First-principles data

Calculations on ordered Ta0.5Nb0.5W (space group Pmmm) (-1.5% biaxial strain in the (001) plane) with DFT (r2SCAN) yield a density of states within about 0.2 eV of the Fermi energy of 0.660 states/eV per atom, an average v_F of 7.105 10⁵ m/s, a strain energy E_s of 7.949 meV/atom and an average in-plane stress (tensile positive) of -5.308 GPa. Calculations on Si2SbTe2Se (space group Pm) with r2SCAN+rVV10 yield a crystal density of 5.255 g/cm³, a mean nearest-neighbor separation of 2.599 Å, a cell parameter a of 8.293 Å, a unit cell dimension b of 3.781 Å, a c of 10.33 Å and an angle between the a and c axes of the conventional cell of 92.94 °. Calculations on SnIn2GeTe4 (space group P2/m) with SOGGA yield an average volume per atom of 28.2 Å³ per atom. With DFT (r2SCAN), we obtain for ZrCoSi (space group Pnma) (+1.5% biaxial strain in the (100) plane) an average volume per atom of 14.9 Å³ per atom. With revTPSS, we obtain for Na3TeF (space group Pm-3m) a calculated lowest direct bandgap of 2.787 eV. With r2SCANh, we obtain for CdSnMg2Se4 (space group C2/m) a calculated band-gap energy of 0.98 eV. Calculations on FeCo3Zn4 (space group P4/mmm) (on the lattice of FeCo3Al4) with OFR2 yield a density of states within about 0.2 eV of the Fermi energy of 1.000 states/eV per atom, a spin polarisation near the Fermi level of -69.30 % and a largest local spin magnetic moment μ_spin of 2.391 Bohr magnetons. With PBEsol+SOC, we obtain for HgMn2MgSTe3 (space group Pm) (remark: not the ground state) a magnetization M of 1.24 μ_B/atom. Calculations on Sr3Zn4Si2 (space group C2/m) (at 1.5 GPa) with DFT (r2SCAN) yield a first-shell Si bond distance (max.) of 2.481 Å and a ΔV/V of -3.018 %. With rev-vdW-DF2, we obtain for FeLiI4 (space group P2/m) (spins alternating (001) planes) (remark: doubtful: a label or description may not fit the structure that was computed) a magnetization M of 0.00 μ_B/atom. Calculations on Ag2Te2S (space group C2/m) (+3% uniaxial strain along [010]) with PET-OMat-S (machine-learned potential) yield an average volume per atom of 28.1 Å³ per atom. With SevenNet-l3i5 (machine-learned potential), we obtain for Ag5SbO4Te (space group P4/nmm) a minimum optical phonon frequency ω_min at the Γ point (imaginary modes negative) of 18.79 1/cm. With DFT (r2SCAN), we obtain for BaAg2SiTe3Se (space group Cmm2) an enthalpy of formation of -0.70 eV/atom. Calculations on Mo5Ta2 (space group R-3m) with DFT (r2SCAN) yield a cell parameter a of 4.507 Å, a c of 19.42 Å, a crystal density of 12.27 g/cm³ and a mean nearest-neighbor separation of 2.721 Å. With LAK, we obtain for Au7CoSi2 (space group I4/mmm) a calculated band-gap energy of 0.00 eV. Calculations on VBaI4 (space group P2/m) (spins parallel) with HSE06+D3(BJ) yield a largest local spin magnetic moment μ_spin of 2.689 Bohr magnetons. With DFT (r2SCAN), we obtain for Nb2Ta3CN4 (space group P3m1) a density of states within about 0.2 eV of the Fermi energy of 0.288 states/eV per atom. Calculations on Ga2B3N4As (space group Imm2) with r2SCAN+D3(BJ) yield a calculated band-gap energy of 0.00 eV. Calculations on GaNb2 (space group I4/mmm) (on the lattice of Nb2Sn) with DFT (r2SCAN) (remark: doubtful: differences from other cells or methods may come from unequal k-meshes, smearings or other settings) yield a G_Hill of 43.32 GPa, a Hill Young's modulus E_H of 113.4 GPa, a single-crystal elastic constant C11 of 155.2 GPa, a single-crystal elastic constant C12 of 92.72 GPa, a single-crystal elastic constant C13 of 60.86 GPa and a single-crystal elastic constant C33 of 154.0 GPa. With DFT-PBEsol, we obtain for Ni3Pt5Co2 (space group C2/m) (+0.8% biaxial strain in the (001) plane) an average volume per atom of 13.0 Å³ per atom. Calculations on orthorhombic copper zinc silicon selenide with hybrid DFT (HSE06) yield a first-shell Zn bond distance (max.) of 2.510 Å. Calculations on GdRbSeS (space group P2/m) with DFT (LDA) yield a calculated band-gap energy of 1.32 eV. With SevenNet-0 (machine-learned potential), we obtain for Al2NiPd6 (space group Fmmm) (remark: doubtful: it relaxed to a cell whose proportions differ from the given one's by over 8%) an average volume per atom of 14.4 Å³ per atom. With DFT (LDA), we obtain for KSrSb (space group P4/nmm) an enthalpy of formation of -0.77 eV/atom. Calculations on SnGe3 (space group R3m) with DFT (r2SCAN) yield an average volume per atom of 25.8 Å³ per atom. Calculations on LaRu2Si (space group Cmcm) with DFT-PBEsol yield an average volume per atom of 18.5 Å³ per atom. With DFT-PBEsol, we obtain for Ir6FeW (space group P4/mmm) an average volume per atom of 13.9 Å³ per atom. With DFT-PBEsol, we obtain for PdIrFe4Ge2 (space group P-4m2) a density of states within about 0.2 eV of the Fermi energy of 0.622 states/eV per atom, a spin polarisation near the Fermi level of -45.99 % and a largest local spin magnetic moment μ_spin of 2.705 Bohr magnetons. With SevenNet-l3i5 (machine-learned potential), we obtain for Y2RuPt3Si4 (space group P-4m2) a bulk modulus of 159 GPa. Calculations on Sn3MoTe8 (space group P3m1) with rev-vdW-DF2 yield an enthalpy of formation of -0.03 eV/atom. Calculations on Ba2SrTi3O9 (space group Cm) with DFT-PBEsol yield a cell parameter a of 16.80 Å, a unit cell dimension b of 5.597 Å, a c of 3.952 Å, a crystal density of 5.806 g/cm³, a mean nearest-neighbor separation of 2.063 Å and an angle between the a and c axes of the conventional cell of 90.11 °. Calculations on Rh5Nb (space group Cmmm) (-2.4% biaxial strain in the (010) plane) with WC yield a density of states within about 0.2 eV of the Fermi energy of 0.851 states/eV per atom.